Calculated properties

CrB-type ZrSi / r²SCAN / first moment of the normalized zirconium partial phonon density of states: 184 cm⁻¹ / first moment of the normalized silicon partial phonon density of states: 323 cm⁻¹
monoclinic TeOF<sub>2</sub> in P2<sub>1</sub>, #4 / r²SCAN+rVV10 / first moment of the normalized tellurium partial phonon density of states: 184 cm⁻¹ / first moment of the normalized oxygen partial phonon density of states: 475 cm⁻¹ / first moment of the normalized fluorine partial phonon density of states: 264 cm⁻¹
orthorhombic RbCuHfSe<sub>2</sub>S in Cmcm, #63 / r²SCAN / first moment of the normalized rubidium partial phonon density of states: 76 cm⁻¹ / first moment of the normalized copper partial phonon density of states: 124 cm⁻¹ / first moment of the normalized hafnium partial phonon density of states: 99 cm⁻¹ / first moment of the normalized selenium partial phonon density of states: 150 cm⁻¹ / first moment of the normalized sulfur partial phonon density of states: 251 cm⁻¹
hexagonal lithium samarium germanide LiSmGe in P-62m, #189 / r²SCAN / DOS-weighted average phonon frequency ω<sub>av</sub>: 192 cm⁻¹ / Debye temperature from the mean lattice vibrational frequency: 367 K / width of the largest phonon bandgap: 99 cm⁻¹ / zero-point energy: 35.6 meV atom⁻¹ / specific isochoric heat capacity c<sub>v</sub> at T = 298 K: 0.298 J/g·K
Cu2HgIn2S5 in Cm / r²SCAN / DOS-weighted average phonon frequency ω<sub>av</sub>: 179 cm⁻¹ / Debye temperature from the mean lattice vibrational frequency: 343 K / width of the largest phonon bandgap: 51 cm⁻¹ / zero-point energy: 33.3 meV atom⁻¹ / specific isochoric heat capacity c<sub>v</sub> at T = 298 K: 0.321 J/g·K
rhombohedral strontium rhodium ruthenium oxide Sr<sub>2</sub>RhRuO<sub>6</sub> in R-3, #148 / r²SCAN / DOS-weighted average phonon frequency ω<sub>av</sub>: 309 cm⁻¹ / Debye temperature from the mean lattice vibrational frequency: 594 K / width of the largest phonon bandgap: 74 cm⁻¹ / zero-point energy: 57.6 meV atom⁻¹ / specific isochoric heat capacity c<sub>v</sub> at T = 298 K: 0.425 J/g·K
tetragonal sodium lead actinium selenide NaPb<sub>2</sub>AcSe<sub>4</sub> in I4/mmm, #139 / r²SCAN+rVV10 / first moment of the normalized sodium partial phonon density of states: 136 cm⁻¹ / first moment of the normalized lead partial phonon density of states: 57 cm⁻¹ / first moment of the normalized actinium partial phonon density of states: 82 cm⁻¹ / first moment of the normalized selenium partial phonon density of states: 110 cm⁻¹
orthorhombic Sr<sub>2</sub>ZnAsP in Cmc2<sub>1</sub>, #36 / r²SCAN+rVV10 / first moment of the normalized strontium partial phonon density of states: 120 cm⁻¹ / first moment of the normalized zinc partial phonon density of states: 124 cm⁻¹ / first moment of the normalized arsenic partial phonon density of states: 148 cm⁻¹ / first moment of the normalized phosphorus partial phonon density of states: 223 cm⁻¹
trigonal AgIrAsO<sub>6</sub> in P-31c, #163 / r²SCAN / first moment of the normalized silver partial phonon density of states: 109 cm⁻¹ / first moment of the normalized iridium partial phonon density of states: 190 cm⁻¹ / first moment of the normalized arsenic partial phonon density of states: 262 cm⁻¹ / first moment of the normalized oxygen partial phonon density of states: 455 cm⁻¹
orthorhombic cadmium beryllium selenide CdBeSe<sub>2</sub> in Pmc2<sub>1</sub>, #26 / r²SCAN / first moment of the normalized cadmium partial phonon density of states: 104 cm⁻¹ / first moment of the normalized beryllium partial phonon density of states: 423 cm⁻¹ / first moment of the normalized selenium partial phonon density of states: 155 cm⁻¹
Zr5Te4 in I4/m / r²SCAN / first moment of the normalized zirconium partial phonon density of states: 155 cm⁻¹ / first moment of the normalized tellurium partial phonon density of states: 124 cm⁻¹
tetragonal Ba<sub>8</sub>Zr<sub>3</sub>Sb<sub>4</sub>O<sub>24</sub> in I4/mmm, #139 / r²SCAN / first moment of the normalized barium partial phonon density of states: 106 cm⁻¹ / first moment of the normalized zirconium partial phonon density of states: 233 cm⁻¹ / first moment of the normalized antimony partial phonon density of states: 240 cm⁻¹ / first moment of the normalized oxygen partial phonon density of states: 393 cm⁻¹
monoclinic Lu(CH<sub>3</sub>ON)<sub>2</sub>(HCO<sub>2</sub>)<sub>3</sub> in C2, #5 / r²SCAN / first moment of the normalized nitrogen partial phonon density of states: 645 cm⁻¹ / first moment of the normalized hydrogen partial phonon density of states: 1670 cm⁻¹ / first moment of the normalized lutetium partial phonon density of states: 127 cm⁻¹ / first moment of the normalized carbon partial phonon density of states: 912 cm⁻¹ / first moment of the normalized oxygen partial phonon density of states: 480 cm⁻¹
tetragonal ordered Mg<sub>0.25</sub>Hg<sub>0.75</sub>Te in I-42m, #121 / r²SCAN+rVV10 / first moment of the normalized magnesium partial phonon density of states: 226 cm⁻¹ / first moment of the normalized mercury partial phonon density of states: 58 cm⁻¹ / first moment of the normalized tellurium partial phonon density of states: 105 cm⁻¹
half-Heusler ScAuSn / r²SCAN / DOS-weighted average phonon frequency ω<sub>av</sub>: 146 cm⁻¹ / Debye temperature from the mean lattice vibrational frequency: 281 K / width of the largest phonon bandgap: 46 cm⁻¹ / zero-point energy: 27.2 meV atom⁻¹ / specific isochoric heat capacity c<sub>v</sub> at T = 298 K: 0.198 J/g·K
orthorhombic barium lanthanum selenide BaLa<sub>2</sub>Se<sub>4</sub> in Cmcm, #63 / r²SCAN+rVV10 / first moment of the normalized barium partial phonon density of states: 80 cm⁻¹ / first moment of the normalized lanthanum partial phonon density of states: 109 cm⁻¹ / first moment of the normalized selenium partial phonon density of states: 120 cm⁻¹
orthorhombic Ge<sub>2</sub>ON<sub>2</sub> in Imm2, #44 / r²SCAN / first moment of the normalized germanium partial phonon density of states: 293 cm⁻¹ / first moment of the normalized oxygen partial phonon density of states: 478 cm⁻¹ / first moment of the normalized nitrogen partial phonon density of states: 624 cm⁻¹
rhombohedral RhGeTe<sub>3</sub> in R-3, #148 / r²SCAN+rVV10 / first moment of the normalized rhodium partial phonon density of states: 169 cm⁻¹ / first moment of the normalized germanium partial phonon density of states: 187 cm⁻¹ / first moment of the normalized tellurium partial phonon density of states: 119 cm⁻¹
ScTaP in Pnma / r²SCAN / first moment of the normalized scandium partial phonon density of states: 227 cm⁻¹ / first moment of the normalized tantalum partial phonon density of states: 153 cm⁻¹ / first moment of the normalized phosphorus partial phonon density of states: 307 cm⁻¹
Sr2AuBi in Fm-3m / r²SCAN+rVV10 / first moment of the normalized strontium partial phonon density of states: 99 cm⁻¹ / first moment of the normalized gold partial phonon density of states: 33 cm⁻¹ / first moment of the normalized bismuth partial phonon density of states: 70 cm⁻¹
rhombohedral ordered MgTe<sub>0.5</sub>S<sub>0.5</sub> in R3m, #160 / r²SCAN+rVV10 / first moment of the normalized magnesium partial phonon density of states: 241 cm⁻¹ / first moment of the normalized tellurium partial phonon density of states: 100 cm⁻¹ / first moment of the normalized sulfur partial phonon density of states: 216 cm⁻¹
hexagonal gold aluminum sulfide AuAlS<sub>2</sub> in P6<sub>3</sub>/mmc, #194 / r²SCAN / first moment of the normalized gold partial phonon density of states: 74 cm⁻¹ / first moment of the normalized aluminum partial phonon density of states: 293 cm⁻¹ / first moment of the normalized sulfur partial phonon density of states: 301 cm⁻¹
orthorhombic BeB<sub>2</sub>C<sub>2</sub> in Pmmn, #59 / r²SCAN / first moment of the normalized beryllium partial phonon density of states: 504 cm⁻¹ / first moment of the normalized boron partial phonon density of states: 801 cm⁻¹ / first moment of the normalized carbon partial phonon density of states: 779 cm⁻¹
monoclinic BaAsS<sub>3</sub> in P2<sub>1</sub>/c, #14 / r²SCAN+rVV10 / first moment of the normalized barium partial phonon density of states: 80 cm⁻¹ / first moment of the normalized arsenic partial phonon density of states: 228 cm⁻¹ / first moment of the normalized sulfur partial phonon density of states: 219 cm⁻¹
PBr7 in Pnma / r²SCAN+rVV10 / first moment of the normalized phosphorus partial phonon density of states: 402 cm⁻¹ / first moment of the normalized bromine partial phonon density of states: 101 cm⁻¹
sudovikovite (PtSe<sub>2</sub>) / r²SCAN+rVV10 / first moment of the normalized platinum partial phonon density of states: 143 cm⁻¹ / first moment of the normalized selenium partial phonon density of states: 177 cm⁻¹
monoclinic NaZnPO<sub>4</sub> in P2<sub>1</sub>/c, #14 / r²SCAN / first moment of the normalized sodium partial phonon density of states: 194 cm⁻¹ / first moment of the normalized zinc partial phonon density of states: 188 cm⁻¹ / first moment of the normalized phosphorus partial phonon density of states: 643 cm⁻¹ / first moment of the normalized oxygen partial phonon density of states: 506 cm⁻¹
monoclinic Sr<sub>2</sub>SiTe<sub>2</sub>S<sub>2</sub> in P2<sub>1</sub>/m, #11 / r²SCAN+rVV10 / first moment of the normalized strontium partial phonon density of states: 98 cm⁻¹ / first moment of the normalized silicon partial phonon density of states: 361 cm⁻¹ / first moment of the normalized tellurium partial phonon density of states: 88 cm⁻¹ / first moment of the normalized sulfur partial phonon density of states: 237 cm⁻¹
orthorhombic niobium iron arsenide NbFeAs in Pnma, #62 / r²SCAN / first moment of the normalized niobium partial phonon density of states: 156 cm⁻¹ / first moment of the normalized iron partial phonon density of states: 186 cm⁻¹ / first moment of the normalized arsenic partial phonon density of states: 205 cm⁻¹
PrIr2B2 in Fddd / r²SCAN / first moment of the normalized praseodymium partial phonon density of states: 102 cm⁻¹ / first moment of the normalized iridium partial phonon density of states: 145 cm⁻¹ / first moment of the normalized boron partial phonon density of states: 512 cm⁻¹
monoclinic silver nickel fluoride Ag<sub>2</sub>Ni<sub>3</sub>F<sub>8</sub> in C2/m, #12 / r²SCAN+U / first moment of the normalized silver partial phonon density of states: 86 cm⁻¹ / first moment of the normalized nickel partial phonon density of states: 232 cm⁻¹ / first moment of the normalized fluorine partial phonon density of states: 295 cm⁻¹
tetragonal BeZnGe<sub>2</sub>As<sub>4</sub> in I-42m, #121 / r²SCAN / DOS-weighted average phonon frequency ω<sub>av</sub>: 220 cm⁻¹ / Debye temperature from the mean lattice vibrational frequency: 422 K / width of the largest phonon bandgap: 174 cm⁻¹ / zero-point energy: 40.9 meV atom⁻¹ / specific isochoric heat capacity c<sub>v</sub> at T = 298 K: 0.343 J/g·K